Computed values

compound; symmetry; system; functional; remark; result
magnesium lutetium oxide MgLu₃O; Pm3̄m, no. 221; -; LDA; -; "arithmetic mean of the Voigt and Reuss shear moduli 61.74 GPa; modulus of elasticity (Hill average) 151.1 GPa; C11 169.2 GPa; C12 52.29 GPa; C44 64.04 GPa; Poisson's ratio νH in the Hill approximation 0.224"
SrFe₂SiP; I4mm, no. 107; -; MACE-MPA-0 (machine-learned potential); -; "C44 65.95 GPa; Poisson's ratio νH in the Hill approximation 0.228; polycrystalline P-wave velocity 5.670 km/s; polycrystalline transverse sound velocity 3.367 km/s; Debye temperature ΘD from the average sound velocity 434.8 K"
CrB-type VB; Cmcm, no. 63; -; WC; -; "near-Fermi-level density of states (DOS, window half-width ≈ 0.2 eV) 0.306 states/eV per atom; average Fermi velocity 3.996 10⁵ m/s"
lutetium zinc indium oxide LuZn₃InO₆; R3m, no. 160; -; PBEsol; -; bulk modulus B 135 GPa
cesium calcium arsenide CsCa₄As₃; P4/mmm, no. 123; -; MS0; -; cell volume per atom 37.3 Å³/atom
CGe₂Si₅; P3m1, no. 156; -; PBEsol; -; near-Fermi-level density of states (DOS, window half-width ≈ 0.2 eV) 0.095 states/eV per atom
Ta4CN; C2/m; -; SevenNet-0 (machine-learned potential); -; lowest zone-center optical phonon frequency (negative if imaginary) 101.8 1/cm
corundum V2O3; R-3c; -; PBEsol+SOC; -; magnetization M 0.43 μB per atom
calcium cadmium hydride Ca₂CdH₆; Fm3̄m, no. 225; -; PET-OMAD-S (machine-learned potential); -; cell volume per atom 10.7 Å³/atom
Fr₂Rb₄IBr₅; C2/m, no. 12; -; PBEsol; -; εs 5.7
pyrochlore Lu₂Hf₂O₇; Fd3̄m, no. 227; -; r²SCAN+D3(BJ); -; cell volume per atom 12.6 Å³/atom
KTlSeS; Ima2; +2.25% uniaxial strain along [010], other dimensions held; r²SCAN; without LO-TO splitting; highest phonon wavenumber at q = 0 (without LO–TO splitting) 270 1/cm
zinc cadmium gallium oxide ZnCdGa₄O₈; F4̄3m, no. 216; -; r²SCAN; doubtful; direction-averaged hole mass mh (harmonic mean) 2.022 m₀
cubic ZnO₂; -; -; PET-MAD-S 1.6 (machine-learned potential); -; lowest zone-center optical phonon frequency (negative if imaginary) 129.2 1/cm
Cs₂TeO₄; I4/mmm, no. 139; -; LDA; -; CBM effective mass 0.71 m₀
cesium sodium mercury sulfide CsNaHgS₂; I4̄m2, no. 119; -; PET-OMat-S (machine-learned potential); -; enthalpy of formation -0.80 eV per atom